Task: estimate the r2SCAN+rVV10 with HSE06 band edges result for Pnma Nb2C(100) on P-31m Li2ZrF6(10-10) (remark: this method failed a lab check: a barrier's change between two metals on one substrate).
Answer: Schottky barrier Φn 1.44 eV and Schottky barrier Φp 7.55 eV